1. scheelite-type LuAsO$_4$: r2SCAN+rVV10 energy above competing phases -236 meV/atom
2. NbOBrCl (No. 5): r2SCAN+rVV10 energy above competing phases -2 meV/atom
3. Ru5B7 (P-6m2): r2SCAN energy above competing phases 16 meV/atom, cohesive energy 6.58 eV/atom, states at Fermi level 0.22 per eV per atom
4. LiMgPt$_3$Zn (No. 156): r2SCAN energy above competing phases 18 meV/atom